Formula  System  Theory  Co-C distance (bond that the reaction breaks) [Å]  Co-C Mayer bond order (bond that the reaction breaks)  H-O distance (bond that the reaction breaks) [Å]  H-O Mayer bond order (bond that the reaction breaks)  Co-O distance (bond that the reaction forms) [Å]  Co-O Mayer bond order (bond that the reaction forms)
the product complex of the gas-phase protolysis Co(CH2CHCH2)(CO)3 + H2O2 → Co(OOH)(CO)3 + CH3CHCH2  singlet  ωB97X-D3(BJ)  2.09  1.15  4.69  0.00  1.90  0.84